Simulation summary

Within r2SCAN+rVV10, the etch step *Ga + *NH2 + HF(g) → *Ga-F + NH3(g) (HF turning NH2 into NH3) on (0001) surface of GaN with three quarters of the topmost gallium atoms capped by NH2 and the remainder by NH3 (cell area 1.05 nm²) (remark: the polar slab has an unscreened field) is found to have a Ga-F distance in the product between the atoms that were meant to bond of 3.59 Å.